First-principles data

The neutral Ti vacancy (VTi) (site 1 of 2) in Ti2Ir3Rh3 (space group P-6m2) (24 atoms/cell) was studied in DFT (r2SCAN), where its average displacement of first-nearest-neighbor atoms away from the defect site equals -0.036 Å and its largest displacement magnitude among host-lattice atoms equals 0.086 Å.
Within BEEF-vdW, Lu3NiGa2InGe2 (space group Amm2) (remark: doubtful: it includes the strain energy of another functional's geometry) is found to have an E_f of -0.48 eV per atom.
Ti6Mo2Al3Co (space group Cmmm) was studied in EAM (force field), where its cell volume per atom equals 16.9 Å^3/atom.
Within SevenNet-0 (machine-learned potential), Cd2HgO3 (space group Imm2) is found to have a lowest Γ-point phonon frequency excluding acoustic modes (imaginary reported as negative) of 32.27 cm⁻¹.
Within r2SCAN+D3(BJ), Zr at the Mo position (ZrMo) in AlB2-type molybdenum diboride (x_Zr = 12.5%) is found to have an electronic density of states near the Fermi level (within about 0.4 eV) of 0.424 states/eV per atom.
Ba2PtCuZn6 (space group R-3m) was studied in PET-OMat-S (machine-learned potential), where its elastic stiffness constant C44 equals 35.32 GPa, its isotropic Poisson ratio (VRH) equals 0.306, its longitudinal sound velocity vl (polycrystalline) equals 3.591 km/s, its polycrystalline transverse sound velocity equals 1.899 km/s and its Debye temperature from elastic constants equals 223.4 K.
TiNb4Mo5 (space group P4/mmm) was studied in DFT (r2SCAN), where its electronic density of states near the Fermi level (within about 0.2 eV) equals 0.833 states/eV per atom.
Within DFT (r2SCAN), L21 TiPd2Sn(1 1 0) surface (9.0 Å thick film) is found to have a surface energy γ of 1.35 J/m^2.
Within DFT (LDA), the (100) surface of ZrAu2 (space group I4/mmm) (5.3 Å film) is found to have a workfunction of 4.06 eV.
Sc6IrRh3Sn2 (space group I4mm) was studied in DFT (r2SCAN), where its electronic density of states near the Fermi level (within about 0.4 eV) equals 0.459 states/eV per atom and its enthalpy of mixing ΔH_mix from the P4/mmm end members Sc3Ir2Sn and Sc3Rh2Sn equals -2.892 meV per atom.
Within DFT-PBEsol, Li at the Au position (LiAu) in ZrAuAl2 (space group P4/mmm) (1 out of 8) is found to have an electronic density of states near the Fermi level (within about 0.4 eV) of 0.409 states/eV per atom.
NiAsS (nickel arsenic sulfide) (space group Pca2_1) was studied in DFT-PBEsol, where its E_f equals -0.42 eV per atom.
Within hybrid DFT (HSE06), Ag3Cu(0 0 1) surface (space group P4/nmm) (15.3 Å thick film) (remark: doubtful: it includes the strain energy of another functional's geometry) is found to have a surface energy γ of 0.83 J/m^2.
Within DFT (r2SCAN), TaNi2P2 (space group P-3m1) is found to have an E_f of -0.69 eV per atom.
Y2NBi(1 0 0) surface (space group P4/nmm) (4.5 Å thick film) was studied in HSEsol, where its calculated energy band gap equals 1.25 eV.
VFeSb (space group P6_3/mmc) was studied in DFT-PBEsol, where its cell volume per atom equals 14.1 Å^3/atom.
Mg2CoWO6 (space group R3) was studied in DFT (r2SCAN), where its unit-cell edge length a equals 5.127 Å and its unit cell dimension c equals 13.86 Å.
Al at the Zn position (AlZn) (4-fold site) in LaZn3N3 (space group P6_3/mmc) (1 out of 18) was studied in WC (remark: doubtful), where its cell spin magnetic moment equals 0.238 μB and its max. atomic spin moment ms equals 0.039 μB.
Within hybrid DFT (HSE06), N at the O position (NO) in Ba2Y2Ge2O (space group I4/mmm) (1 out of 5) is found to have a ΔE_sub of 3.06 eV.
Within MEAM (force field), MnCo3(0001) surface (space group R-3m) (3.9 Å thick film) is found to have a surface energy γ of 1.74 J/m^2.
PdNi2Zn3(1 1 0) surface (space group P4/mmm) (7.8 Å thick film) was studied in SevenNet-l3i5 (machine-learned potential), where its surface energy γ equals 1.33 J/m^2.
Cl at the Se position (ClSe) (6-fold site) in Nb6SnSe8 (space group P-3) (1 out of 16) was studied in DFT-PBEsol, where its ΔE_sub equals 0.75 eV.
Vanadium at the Nb position in NbPdSi (space group Pnma) (x_V = 12.5%) was studied in hybrid DFT (HSE06), where its electronic density of states near the Fermi level (within about 0.4 eV) equals 0.416 states/eV per atom.
Within r2SCAN+rVV10, Pd substituting for V in zircon-type LuVO4 (space group I41/amd) (1 in 6) is found to have a cell spin magnetic moment of 1 μB and a max. atomic spin moment ms of 0.322 μB.
Within hybrid DFT (HSE06), Ga8N3P3Sb2 (space group Pm) is found to have a calculated energy gap between occupied and unoccupied states of 0.026 eV.
Within BEEF-vdW, V2Mo5(0 0 1) surface (space group C2/m) (20.4 Å thick film) is found to have an electronic density of states near the Fermi level (within about 0.2 eV) of 0.657 states/eV per atom.
CaNbO3(11-20) surface (space group R3c) (11.1 Å thick film) was studied in HISS (remark: doubtful: it includes the strain energy of another functional's geometry), where its surface energy γ equals 1.11 J/m^2.
Within DFT (r2SCAN), Fr4Zn2Cd2Sb3As (space group Imm2) is found to have an arithmetic mean of the Voigt and Reuss shear moduli of 13.72 GPa, a VRH-averaged elastic modulus E of 34.63 GPa, a highest zone-center phonon frequency of the computed cell of 198.6 cm⁻¹, an enthalpy of mixing ΔH_mix from the P-6m2 end members Fr2ZnCdAs2 and Fr2ZnCdSb2 of 22.59 meV per atom, an isotropic Poisson ratio (VRH) of 0.262 and a longitudinal sound velocity vl (polycrystalline) of 2.663 km/s.
GeS (space group P63mc) was studied in v2-sregTM (remark: doubtful: the gap is so narrow that the bands may be crossed or inverted), where its calculated energy band gap equals 0.05 eV. When GeS (Pnma) is measured, the band gap is 1.8 eV (300 K).
Zr2Au2In (space group P42/mnm) was studied in r2SCAN+rVV10, where its cell volume per atom equals 20.1 Å^3/atom.
A neutral Sn interstitial (Sn_i) in HfSn3S6Se2 (space group P3m1) (36-atom supercell, elemental reference states) was studied in vdW-DF2 (remark: doubtful: it includes the strain energy of another functional's geometry), where its formation enthalpy equals 0.94 eV.
Within hybrid DFT (HSE06), Mg2Cd2HgTe5 (space group C2) is found to have a calculated largest spacing between adjacent energy levels near the Fermi level of 1.839 eV and a calculated energy gap between occupied and unoccupied states of 1.839 eV.